Calculated properties

| crystal | symmetry | system | functional | remark | result |
|---|---|---|---|---|---|
| Nd<sub>4</sub>S<sub>3</sub>Br<sub>6</sub> | C2/c | at 300 K | r2SCAN+rVV10 | - | κ<sub>ph</sub> ∥ a 0.52 W m-1 K-1; κ<sub>ph</sub> ∥ b 0.52 W m-1 K-1; lattice thermal conductivity κ<sub>l</sub> in the c direction 0.82 W m-1 K-1 |
| CuBSeS | Cc | - | DFT-r2SCAN | - | elastic constant C<sub>11</sub> 206 GPa; elastic constant C<sub>12</sub> 42.3 GPa; elastic constant C<sub>13</sub> 84.2 GPa; elastic constant C<sub>22</sub> 202 GPa; elastic constant C<sub>23</sub> 84.7 GPa; elastic constant C<sub>33</sub> 157 GPa |
| CuAu-ordered copper indium sulfide | P-4m2 | hole carriers | HSE06 with spin–orbit coupling | - | max. power factor/τ (T = 300 K) 16 ×10¹⁰ W/(m K² s); max. power factor/τ (T = 600 K) 43 ×10¹⁰ W/(m K² s); max. power factor/τ (T = 900 K) 75 ×10¹⁰ W/(m K² s) |
| Li<sub>2</sub>PtIn | F-43m | - | DFT-r2SCAN | - | Fermi velocity v<sub>F</sub> (rms) 0.96 ×10⁶ m/s; electron–phonon coupling-weighted log-average phonon energy ħω_log 10 meV; root-mean-square phonon energy ħω_2 weighted by electron–phonon coupling 20 meV; product λ⟨ω²⟩ of electron-phonon coupling strength and mean-square phonon energy 160 meV²; phonon energy at which the cumulative electron-phonon coupling λ(ω) reaches half its total 7.5 meV; ħω_max 48 meV |
| cubic ruthenium ditelluride | - | electron transport | HSE06 with spin–orbit coupling | - | max. power factor/τ (T = 300 K) 2.2 ×10¹⁰ W/(m K² s); max. power factor/τ (T = 600 K) 5.9 ×10¹⁰ W/(m K² s); max. power factor/τ (T = 900 K) 10 ×10¹⁰ W/(m K² s) |
| MnSnGeO<sub>6</sub> | P4<sub>2</sub>nm | - | r2SCAN+U | - | square root of the per-axis mean-square displacement (MSD) of Mn at 298 K 0.050 Å; square root of the per-axis mean-square displacement (MSD) of Sn at 298 K 0.052 Å; square root of the per-axis mean-square displacement (MSD) of Ge at 298 K 0.052 Å; square root of the per-axis mean-square displacement (MSD) of O at 298 K 0.068 Å |
| Cu<sub>2</sub>ZnSiTe<sub>3</sub>S | Cm | - | DFT-r2SCAN | signs depend on the cell's orientation | electronic contribution to the Pockels coefficient r<sub>42</sub> -5.35 pm/V; electronic contribution to the Pockels coefficient r<sub>23</sub> -5.56 pm/V; electronic contribution to the Pockels coefficient r<sub>13</sub> 2.78 pm/V; electronic contribution to the Pockels coefficient r<sub>51</sub> 2.47 pm/V; electronic contribution to the Pockels coefficient r<sub>33</sub> -1.85 pm/V; electronic contribution to the Pockels coefficient r<sub>53</sub> 1.22 pm/V |
| 15R-SiC | R3m | electrons | r2SCAN with spin–orbit coupling | - | Seebeck coefficient at 600 K and a carrier concentration of 1e+18 cm⁻³ -560 μV K⁻¹; Seebeck coefficient at 600 K and a carrier concentration of 1e+19 cm⁻³ -363 μV K⁻¹; Seebeck coefficient at 600 K and a carrier concentration of 1e+21 cm⁻³ -51 μV K⁻¹ |